Calculated properties

crystal & space group & case & functional & remark & calculated bandgap energy [eV] & measured \\
\hline
CuGePS & R3m, rhombohedral & [1-100], [11-20] shear strain component = +3.38% & HISS & doubtful & 0.75 & - \\
SrZnAl$_{2}$O$_{5}$ & C2, monoclinic & - & evGW@r²SCAN & - & 5.81 & - \\
InGa$_{2}$P$_{3}$ & Cmc2$_{1}$, orthorhombic & +2.4% (100) biaxial strain & hybrid DFT (HSE06) & - & 1.68 & - \\
ordered PtSe$_{1.2}$Te$_{0.8}$ & P3m1, trigonal & uniaxial strain ∥ [11-20]: +2.25% & HSEsol & - & 0.00 & - \\
CsAuCdTe$_{2}$ & Cmme, orthorhombic & - & DFT (PBEsol) & - & 1.65 & - \\
SrAg2Se2 & P-3m1 & - & optB88-vdW & - & 0.64 & - \\
Cd2HgZnSe3S & Pmm2 & - & hybrid DFT (HSE06) & - & 1.13 & - \\
La$_{2}$PdCuGe$_{2}$ & P-6m2, hexagonal & in the unit cell of La$_{2}$NiCuGe$_{2}$ & HISS+SOC & - & 0.00 & - \\
ordered Mg$_{0.4}$Cd$_{0.6}$Se$_{0.2}$Te$_{0.8}$ & R3m, rhombohedral & +2.4% (10-10) biaxial strain & DFT (r2SCAN) & - & 0.90 & - \\
N$_{2}$SeS$_{2}$O$_{2}$ & C2/c, monoclinic & P = 0.5 GPa & DD-RSH-CAM & - & 3.25 & - \\
LaSc$_{2}$AlN$_{4}$ & Pmmm, orthorhombic & in the unit cell of YSc$_{2}$AlN$_{4}$ & TASK & - & 0.00 & - \\
ordered Mg$_{0.5}$Zn$_{0.5}$Se & R3m, rhombohedral & - & DD-PBE0+SOC & - & 2.82 & - \\
MgZn$_{2}$Hg$_{3}$S$_{5}$Se & Cm, monoclinic & - & DFT (LDA) & - & 0.26 & - \\
AlB2-type calcium disilicide & - & P = 10 GPa & HISS & - & 0.00 & CaSi2 (Cc type, tetragonal) at ambient pressure: band gap = 0 eV (a metal, no gap) \\
Sr$_{3}$Lu$_{4}$O$_{9}$ & R32, rhombohedral & in the unit cell of Ba$_{3}$Lu$_{4}$O$_{9}$ & DFT (LDA) & - & 2.81 & - \\
InSn & Fddd, orthorhombic & - & PBEsol+D3(BJ) & - & 0.00 & InSn (phase not stated): band gap = 0 eV (a metal, no gap) \\
Ca2Rh3 & Immm & - & WC & - & 0.00 & - \\
NiP2O6 & C2/m & on the lattice of NiV2O6 & DFT (PBEsol) & doubtful & 0.32 & - \\
ordered Si$_{0.25}$Ge$_{0.75}$ & R3m, rhombohedral & -3% (0001) biaxial strain & r²SCAN50 & - & 2.60 & - \\
Al$_{2}$BiSbTe$_{4}$ & P2/m, monoclinic & P = 2 GPa & hybrid DFT (HSE06) & - & 0.00 & - \\
YPtPdIn & F-43m, cubic & - & DFT (LDA) & - & 0.00 & - \\
Mn$_{2}$Co$_{3}$Tl & Cmmm, orthorhombic & in the unit cell of Mn$_{2}$Co$_{3}$Al & HISS & - & 0.00 & - \\
La$_{3}$YSb$_{4}$ & Cmmm, orthorhombic & - & hybrid DFT (HSE06) & - & 0.00 & - \\
ScPt$_{2}$In & Cmcm, orthorhombic & - & r²SCAN+D3(BJ)+SOC & - & 0.00 & - \\
Ba$_{2}$CaRuO$_{6}$ & I4/m, tetragonal & - & hybrid DFT (HSE06) & not the ground state; doubtful & 0.53 & - \\
LaAg2InO4 & P-3m1 & - & hybrid DFT (HSE06) & - & 1.75 & - \\
LiZrPtIn & F-43m & +2% biaxial strain in the (001) plane, other dimensions held & DFT (PBEsol) & - & 1.06 & - \\
BaBi$_{2}$Al$_{2}$O$_{7}$ & R32, rhombohedral & - & DFT (r2SCAN) & - & 3.86 & - \\
Co4ZrTaSi4 & Cmmm & +0.8% biaxial strain in the (001) plane & hybrid DFT (HSE06) & - & 0.00 & - \\
Zn2AsN3 & Cmc21 & - & hybrid DFT (HSE06) & - & 3.00 & - \\
Au$_{2}$AgGa & I4/mmm, tetragonal & - & hybrid DFT (HSE06) & - & 0.00 & - \\
RuRh$_{3}$ & P6$_{3}$/mmc, hexagonal & - & hybrid DFT (HSE06) & - & 0.00 & - \\